| compound | symmetry | case | functional | remark | result |
|---|---|---|---|---|---|
| BaRh₂B₂ | I4/mmm | neutral rhodium monovacancy, 25-atom cell, chemical potentials of the pure elements | SevenNet-l3i5 (machine-learned potential) | - | defect formation energy 2.61 eV |
| ordered Ge₀.₇₅Si₀.₂₅ | Pmm2 | phosphorus substituting for germanium (next to 4 Ge), 1-in-24 replacement | r2SCAN | - | substitution energy 0.55 eV |
| Na₂MgSnSe₄(100) | I4̄ | 17.2 Å thick | PET-OMAD-S (machine-learned potential) | doubtful: the cells may differ in a second way, such as a distortion that only some of them made, so their differences needn't come from the stated change | surface energy 0.29 J/m2 |
| Hg₂ZnTe₃ | Cc | - | Stillinger-Weber (force field) | without LO-TO splitting | top optical phonon 260 cm-1 |
| ordered Ni₅Al₀.₅Ga₀.₅As | I4/mmm | - | PBEsol | - | volume 11.8 Å³/atom |
| Mg2AgGaSe4 | I-42m | (100) surface, 14.9 Å film | PBEsol | - | electron affinity 4.93 eV |
| W₂ReS₃Se₃ | Cm | free-standing 2D crystal, N = 2 layers | r²SCAN+D3(BJ) | - | calculated band gap 0.00 eV |
| Fe₂MnSnN | P4/mmm | - | r2SCAN | - | largest spin moment on one atom 3.264 μB |
| W₂Ni₃IrCo₂ | Pm | - | PBEsol | - | density of states within about 0.4 eV of the Fermi level 0.826 states/eV per atom; energy of mixing from WIr2Co and WNi2Co in the Ama2 structure 2.651 meV/atom |
| ordered In₀.₅Ga₀.₅MnO₃ | R3 | fluorine substituting for oxygen (3-fold site), 1-in-24 replacement | PBEsol | - | net spin moment of the cell 33 μB; largest spin moment on one atom 3.928 μB |
| Ir₃Zn₇(110) | C2/m | 14.7 Å thick | HSE06 | doubtful: it includes the strain energy of another functional's geometry | surface energy 1.56 J/m2 |
| Pt2B | P63/mmc | Ga substituting for Pt, 1 in 16 | PET-MAD-S 1.6 (machine-learned potential) | - | substitution energy -0.17 eV |